DFT results

polar orthorhombic (Pca21) Hf0.5Zr0.5O2 with Gd on 12.5% of the cation sites and compensating vacancies on 3.12% of the O sites, 0 GPa, Hf14Zr14Gd4O62 quasirandom supercell, single configuration
functional: LDA
remark: not checked against measurements
mean optical permittivity: 5.18